r2SCAN predicts that Co3Pt (I4/mmm, tetragonal) has an average Bader volume per Co atom of 10.4 Å^3 and an average Bader volume per Pt atom of 17.3 Å^3.

r2SCAN gives Pt5Cu2Si (Pbam, orthorhombic) an average Bader volume per Pt atom of 16.9 Å^3, an average Bader volume per Cu atom of 9.8 Å^3 and an average Bader volume per Si atom of 8.0 Å^3.

r²SCAN+U+rVV10 predicts that CaFeCl6 (C2) has an average Bader volume per Ca atom of 13.4 Å^3, an average Bader volume per Fe atom of 9.3 Å^3 and an average Bader volume per Cl atom of 29.8 Å^3.

r2SCAN predicts that Li4PtRhO6 (C2, monoclinic) has an average Bader volume per Li atom of 2.9 Å^3, an average Bader volume per Pt atom of 12.1 Å^3, an average Bader volume per Rh atom of 10.7 Å^3 and an average Bader volume per O atom of 12.4 Å^3.

r2SCAN gives SrAgP (P-6m2, hexagonal) an average Bader volume per Sr atom of 19.1 Å^3, an average Bader volume per Ag atom of 23.7 Å^3 and an average Bader volume per P atom of 28.0 Å^3.

r2SCAN gives Sr2NiPt3Al4 (P-4m2, tetragonal) an average Bader volume per Sr atom of 17.6 Å^3, an average Bader volume per Ni atom of 20.5 Å^3, an average Bader volume per Pt atom of 34.6 Å^3 and an average Bader volume per Al atom of 8.4 Å^3.

r2SCAN predicts that LaYCu10 (Pmmm, orthorhombic) has an average Bader volume per La atom of 20.9 Å^3, an average Bader volume per Y atom of 15.2 Å^3 and an average Bader volume per Cu atom of 14.4 Å^3.

r²SCAN+U gives ScTaV2O6 (R3, rhombohedral) an average Bader volume per Sc atom of 8.5 Å^3, an average Bader volume per Ta atom of 9.2 Å^3, an average Bader volume per V atom of 9.7 Å^3 and an average Bader volume per O atom of 12.6 Å^3.